PBEsol run on FeW7Ni2 in Amm2 finished: mean density of states in a window of roughly ±0.4 eV centred on EF = 0.685 states/eV per atom, spin polarization ratio near the Fermi energy = 9.12 %, maximum local spin moment = 1.932 Bohr magnetons, E_mix (ref. Fe4Ni and W4Ni, both Fmmm) = 58.83 meV/atom
r2SCAN run on YHg(110) surface in Pm-3m, #221, 15.6-Å-thick slab (remark: doubtful) finished: mean density of states in a window of roughly ±0.2 eV centred on EF = 0.824 states/eV per atom
PBE+D3(BJ) run on CaMg2I6 in C2/m, sheet, 2 layers finished: avg. NN distance rNN = 2.944 Å, geometric thickness (center to center of the outermost atoms) = 10.45 Å, mean interlayer spacing ⟨d⟩ = 6.893 Å
PBE run on Ti3CrN4 in Pm-3m finished: mean density of states in a window of roughly ±0.4 eV centred on EF = 0.393 states/eV per atom, spin polarization ratio near the Fermi energy = -3.37 %, maximum local spin moment = 2.117 Bohr magnetons
PBEsol run on Ga3AlIn2N6(10-10) surface in P31m, #157, 9.9-Å-thick slab finished: valence band maximum below the vacuum level = 5.5 eV
PBEsol run on Ga2AlP2As(11-20) surface in P3m1, #156, 3.9-Å-thick slab finished: calculated band gap = 1.8 eV
PBEsol run on Si3GeSn2(100) surface in Imm2, #44, H-passivated thin film, t = 6.2 Å finished: valence band maximum below the vacuum level = 4.6 eV
r2SCAN+rVV10 run on SnSSe in P3m1, #156, aluminum-on-tin substitution (AlSn) (next to 6 S), site fraction 1/8 finished: substitution energy = -0.5 eV
HSE06@PBE run on GaBAsSb in R3m, (11-20) surface, 7.6 Å film finished: conduction band minimum below the vacuum level = 4.0 eV
PBE+D3(BJ) run on ordered WS0.75Se1.25 in P3m1, #156, molybdenum-on-tungsten substitution (MoW) (site 4 of 4), site fraction 1/12 finished: lattice parameter a = 3.229 Å, unit-cell parameter c = 25.03 Å, average of the 6 shortest interatomic distances from the doping site = 2.520 Å, relative change in volume per atom = -0.050 %
PBE run on Hf4CN3 in Pm-3m, #221, phosphorus-on-carbon substitution (PC), x_P = 25% finished: lattice parameter a = 4.606 Å, average of the 6 shortest interatomic distances from the doping site = 2.429 Å, relative change in volume per atom = 2.937 %
LDA run on ordered CsHf0.5Ti0.5Br3 in P-3m1, #164 (remark: doubtful: it includes the strain energy of another functional's geometry) finished: formation energy = -1.7 eV atom⁻¹
WC run on Ta2GeSe in Imm2, #44 finished: V/N = 17 Å³ per atom
PBEsol run on GdCuAl3(100) surface in I4mm, #107, 6.2-Å-thick slab finished: WF = 4.1 eV
WC run on ordered InP0.6As0.4 in I-4m2, #119 (remark: doubtful: it includes the strain energy of another functional's geometry) finished: formation energy = -0.2 eV atom⁻¹
PBEsol run on ordered Cd0.5Zn0.5SnO3 in R3, #146, antimony-on-tin substitution (SbSn) (site 1 of 2), site fraction 1/8 finished: lattice parameter a = 5.422 Å, unit-cell parameter c = 14.45 Å, average of the 6 shortest interatomic distances from the doping site = 2.039 Å, relative change in volume per atom = 1.029 %